[DFT (r2SCAN)] magnesium palladium silicide Mg₅Pd₆Si (space group Cmmm), (021)-oriented surface, Mg termination above Pd and Mg: vacuum work function = 3.56 eV
[DFT (r2SCAN)] Sr₂NiScPO₃ (110) surface (space group P4/nmm), half a plane of NiO₂ termination above Sr₂ScPO: vacuum work function = 3.96 eV
[DFT (r2SCAN)] Yb-Mn-Al compound YbMn₄Al₈ (space group I4/mmm), (100)-oriented surface, Al termination above Al and 4 Mn: vacuum work function = 4.42 eV
[r²SCAN+rVV10] Cu₂ZnSnTeSe₃ (110) surface (space group Cm), half a plane of Te termination above Cu: vacuum work function = 5.36 eV
[DFT (r2SCAN)] Nb7Mo (space group P4/mmm), (110) surface, ending in Nb7Mo over Nb7Mo: vacuum work function = 4.55 eV
[DFT (r2SCAN)] Ca-Rh-Sn compound CaRh₂Sn₂ (space group P4/nmm), (101)-oriented surface, half a plane of Ca termination above RhSn: vacuum work function = 3.50 eV
[DFT (r2SCAN)] ThFe5 (space group P6/mmm), (10-10) surface, ending in ThFe over Fe: vacuum work function = 3.13 eV
[DFT (r2SCAN)] Co-Ni compound CoNi₃ (space group R3̄m), (0001)-oriented surface, Ni termination above Ni and Co: vacuum work function = 4.93 eV
[DFT (r2SCAN)] copper tin oxide Cu₂SnO₃ (space group Imm2), (051)-oriented surface, Sn (out of SnO) termination above O: vacuum work function = 4.73 eV
[DFT (r2SCAN)] Ni3Pd2 (space group R-3m), (10-11) surface, ending in half a plane of Ni over Pd, Ni and Ni: vacuum work function = 4.68 eV
[DFT (r2SCAN)] C15 HfW₂ (111) surface, half a plane of W termination above Hf: vacuum work function = 3.08 eV
[DFT (r2SCAN)] ThSiSe (103) surface (space group I4/mmm), Se termination above Th: vacuum work function = 3.87 eV
[DFT (r2SCAN)] 4H-Ge (101̄1) surface, Ge termination above Ge and Ge: vacuum work function = 4.74 eV [experimental value: Ge (cubic, Fd-3m): work function = 4.8 eV (300 K)]
[DFT (r2SCAN)] Sr₂Mn₃As₂O₂ (114) surface (space group I4/mmm), Mn termination above SrAs: vacuum work function = 3.85 eV
[DFT (r2SCAN)] titanium phosphide TiP (space group P6₃/mmc), (101̄1)-oriented surface, P termination above Ti and P: vacuum work function = 4.43 eV
[DFT (r2SCAN)] vanadium telluride V₃Te (space group Pm3̄n), (100)-oriented surface, V termination above V₂Te: vacuum work function = 3.74 eV
[r²SCAN+rVV10] barium manganese antimonide BaMnSb₂ (space group I4/mmm), (001)-oriented surface, half a plane of Sb termination above Ba: vacuum work function = 4.69 eV
[DFT (r2SCAN)] Sr5BiNi2O10 (space group I4/mmm), (103) surface, ending in O over Sr: vacuum work function = 3.61 eV
[DFT (r2SCAN)] CuGePS (space group R3m), (10-11) surface, ending in half a plane of S over Ge: vacuum work function = 4.64 eV
[DFT (r2SCAN)] TiPt5Ga (space group P4/mmm), (001) surface, ending in half a plane of Ga over 2 Pt: vacuum work function = 4.68 eV
[DFT (r2SCAN)] Sm-Au-Al compound SmAu₃Al₇ (space group R3̄c), (0001)-oriented surface, 3 Al termination above Au₃Al: vacuum work function = 4.37 eV
[DFT (r2SCAN)] Sr2Ag2Sn (space group C2/c), (001) surface, ending in half a plane of Sr over 2 Ag: vacuum work function = 2.88 eV
[DFT (r2SCAN)] YPtGe (space group Pnma), (100) surface, ending in Ge over Pt: vacuum work function = 4.86 eV
[DFT (r2SCAN)] zirconium ruthenium antimonide Zr₃Ru₄Sb (space group R3̄m), (0001)-oriented surface, Sb termination above Ru: vacuum work function = 4.40 eV